First-principles data

We ran r²SCAN on Ca4TiSn3O12 [R-3, #148] and found that its magnetic moment per atom is 0.00 Bohr magnetons per atom.
When La3Sb2Se3 [I4/mmm] is calculated with r²SCAN, the magnetic moment per atom is 0.00 Bohr magnetons per atom.